First-principles data

Compound & System & Method & Remark & ¹⁷O quadrupole coupling constant (C_Q) [MHz] & Quadrupolar asymmetry parameter ηQ \\
\hline
amorphous InGaZnO4 & O atom (bonded to 1 In, 1 Ga and 2 Zn; 3.69 Å from the defect) at an O vacancy holding two H (charge +2; as one H on metal and a hydroxyl; the missing O was bonded to 2 In and 1 Ga; nearest metals Ga at 1.8 Å, In at 2.1 Å, In at 3.0 Å, Ga at 3.7 Å and Ga at 3.7 Å) & r²SCAN & such values missed their lab check; a learned potential made the glass & -1.70 & 0.51 \\